First-principles data

GaSi$_4$As (Imm2) was studied in DFT-r2SCAN, where its modulus of rigidity equals 61 GPa and its E-modulus equals 148 GPa.